First-principles data

## SnHBr⁺ + Br + 2e⁻ channel in electron ionization of gaseous SnHBr₂
CCSD(T)//ωB97X-D3(BJ) results
remark: not checked against measurements
thermochemical threshold energy at 0 K: 10.85 eV

## bismuth-doped ZrO₂ in the polar Pca2_1 phase, Bi on 18.8% of cation sites with compensating V_O on 4.69% of O sites, unstressed, one Zr₂₆Bi₆O₆₁ SQS, +P to −P along the lowest unconstrained path located, 32 f.u. switched
HSE06 on r2SCAN+rVV10 geometries results
remark: a more distorted form of the stress-free polar phase is lower
calculated band gap (at the transition state): 3.33 eV

## gaseous WF(OH), name: fluoro(hydroxo)tungsten
ωB97M-V//ωB97X-D3(BJ) results
remark: not checked against measurements; a ground state's spin is unsure
vertical ionization energy: 7.93 eV
adiabatic ionization energy: 7.87 eV
vertical electron affinity: 0.44 eV
adiabatic electron affinity: 0.70 eV

## reaction Ta((CH3)3CN)(N(CH3)2)(NH)* → Ta((CH3)3CN)(HN(CH3)2)N* on N-terminated ε-TaN(10-11)
rev-vdW-DF2 results
remark: this method missed its lab check
activation barrier from the adsorbed reactant: 1.51 eV

## bare Co(0001), full inhibitor layer of aniline (bound by aniline → C6H6N* + ½ H2), 1.47 nm² cell, 2.0 molecules per nm²
RPBE//r2SCAN+rVV10 results
remark: r2SCAN+rVV10 missed its lab check on layers' densities and losses
mean reaction energy per molecule: 0.94 eV
reaction energy of putting back the most weakly held molecule: 1.21 eV

## bare (010) surface of NiSi (space group Pnma, b < a and b < c), O atom (bonded to H and O) of intact adsorbed H2O2, adsorption density 0.89 nm⁻²
RPBE ΔSCF on r2SCAN+rVV10 geometries results
remark: not checked against measurements; the thin slab distorts; the surface is metastable, as it has a lower form; at best metastable, as a reacted form is lower
core-level O 1s binding-energy shift (relative to O bonded to H and O in gaseous H2O2, after adding the adsorbate-free surface's work function): -4.66 eV

## aluminum (#225), free-standing (110) slab, 0.42 nm thick,, [001] transport, 3 ML slab, 300 K
PBEsol on rescaled r2SCAN geometries results
remark: not checked against measurements
ballistic conductance per width: 6.75 G₀/nm
ballistic conductance per cross-sectional area: 1.23 ×10¹⁵ S/m²
ratio to the bulk's ballistic conductance per area: 0.793
ratio to the bulk's conductivity (at the same constant relaxation time): 0.662

## wurtzite AlN co-doped with Mg (6.25% of cation sites) and Mo (2.08% of cation sites), zero stress, one Al₄₄Mg₃MoN₄₈ special quasirandom structure (SQS)
r2SCAN+rVV10 results
remark: this method missed its lab check
electromechanical coupling kt²: 8.4 %

## the gas-phase ion-pair formation e⁻ + WO2Br2 → WO2Br⁺ + Br⁻ + e⁻
CCSD(T)//ωB97X-D3(BJ) results
remark: not checked against measurements; some of this molecule's thresholds have a large triples correction
thermochemical threshold energy at 0 K: 9.94 eV

## Zr-alloyed SrTiO₃ perovskite with 6 Zr on the Ti sublattice per 8 formula units, one stress-free quasi-random supercell, space group: P21, pseudocubic axes: a ≤ b ≤ c, single domain, temperature: 0 K, strain: fixed
LDA results
remark: not checked against measurements; the cell is polar, so this may be a frozen ferroelectric's response; omits the quantum motion that keeps real SrTiO3 non-polar
permittivity between fields of ±1 MV/cm (along a): 50.7
polarization induced by 1 MV/cm (along a): 4.40 μC/cm²
energy density stored at 1 MV/cm (along a): 2.19 J/cm³

## CaTiO₃ in the perovskite structure with 1 Al and 1 F substituting for Ti and O, respectively, per 8 f.u., most stable configuration found, fully relaxed, P1 symmetry, pseudocubic a ≤ b ≤ c
r2SCAN+rVV10 results
remark: not checked against measurements
lattice constant a: 3.785 Å
lattice constant b: 3.795 Å
lattice constant c: 3.817 Å
volume per formula unit: 54.82 Å³
mean bond angle at the anions that join octahedra: 154.7 degrees
largest deviation of a cell angle from 90°: 0.9 degrees

## InGaZnO4 (P2/m), W on In's site next to a vacancy of In, Ga and Zn ordered in rows, charge +1, spin 1/2, on the In site with 6 O at a mean 2.19 Å and the In site with 6 O at a mean 2.19 Å, about C1 symmetry, nucleus: W with 6 O at 1.80 to 2.17 Å, part of the defect, 5.23 Å from the atom with the most spin
DD-PBE0 on HSE06 geometries results
remark: transition-metal guests' couplings missed their lab check; the isotropic part lacks core polarization
axial ¹⁸³W hyperfine coupling b (A∥ = a + 2b): 0.03 MHz